According to HSE06 hybrid DFT, Ge on Al's site next to a vacancy of Al in alpha-Al2O3 (R-3c) (remark: Ge_Al–v_Al can rearrange into a lower defect) has a net spin moment at charge -1 of 1 μ_B and a net spin moment at charge -2 of 0 μ_B.

At the r2SCAN+rVV10 with HSE06 band edges level, a Se-on-Zn antisite (Se_Zn) in ordered ZnTe₀.₅Se₀.₅ (R3m) (on the 3a site, fractional coordinates 0, 0, 0) shows an E(2+/+) - E_VBM of 0.06 eV, an E_CBM - E(2+/+) of 1.49 eV, an E(+/0) - E_VBM of 0.28 eV, an E_CBM - E(+/0) of 1.27 eV, an E(0/2-) - E_VBM of 1.02 eV and an E_CBM - E(0/2-) of 0.52 eV.

According to r2SCAN+rVV10 with HSE06 band edges, F on the Te site (F_Te) in SrLaSbTe (R3m) (growth conditions giving the lowest defect formation energy) has a defect formation energy ΔHD,q (q = +1, EF = EV) of 0.38 eV and a defect formation energy ΔHD,q (q = 0, EF = EV) of 1.28 eV.

According to r2SCAN meta-GGA, CuV₄O₁₁ (Cm) has an energy above the convex hull of 35 meV/atom, a cohesive energy of the solid of 5.61 eV per atom and a crystal density of 4.01 g cm⁻³.